Calculated properties

rev-vdW-DF2 predicts that the band of the wag of OH2 bonded to Zr (mixed with the rock of OH2 bonded to Zr; 3 modes per cell) on hydroxylated (-111) face of monoclinic-phase ZrO2 with singly coordinated OH at 2.3 nm⁻², bridging OH at 2.3 nm⁻² and molecular H2O at 2.3 nm⁻² (simulation cell of 1.3 nm²) (remark: such values missed their lab check in r2SCAN+rVV10) has a harmonic freq. (intensity-weighted avg.) of 1038 1/cm.

transition-state theory on rev-vdW-DF2//r²SCAN+rVV10 predicts that the reaction C5H13O2Si* + H2 → C5H14O2Si + H* at a full inhibitor layer of trimethoxy(propyl)silane (bound by Si(nPr)(OMe)3 + H* → SiC5H13O2* + CH4O; 2.5 per nm²) on amorphous HfO2 with 6.7 OH per nm² (1.19 nm² cell, gas at 10 Pa) (remark: r2SCAN+rVV10 missed its lab check on layers' densities and losses; a higher saddle may lie on the way; one patch of a glass that a learned potential made; the reference surface relaxed to a lower form) has an activation energy of the reaction from the adsorbed state, from the local Arrhenius slope at 250 °C of 1.97 eV, a log10(k/s⁻¹) from the adsorbed state at 250 °C of -10.7, a log10 of the rate constant of the reverse reaction in s⁻¹ at 250 °C of 10.2 and a log10 of the reaction probability at 250 °C of -22.7.

ωB97M-V/SMD//B3LYP-D4 predicts that the aqueous cleavage of the Ti-N bond of Ti(NH2)3-NHTi(NH2)3 (a cluster model of a nitrogen-rich nitride of Ti) by HCl (3 extra explicit H2O, [preassociated etchant] = 1 M, direct route, no adduct) (remark: this method missed its lab check; the metal has fewer neighbors than in many solids, so may react far more easily than its film; the metal may hold too few waters; ωB97M-V's barriers on metals are below measured ones; forms with a further bridge, which can be much lower, were left out) has an effective activation Gibbs energy at 25 °C (maximum rise above the lowest preceding minimum, reactants included) of 57.3 kJ mol⁻¹ and a log10 of the pseudo-first-order Eyring rate constant per bond in s⁻¹ at 25 °C and 1 mol/L preassociated etchant of 2.7.

ωB97M-V//ωB97X-D3(BJ) gives dissociative electron capture by gaseous TeHF to give TeH + F⁻ (remark: not checked against measurements) a thermochemical threshold at 0 K of 0.02 eV.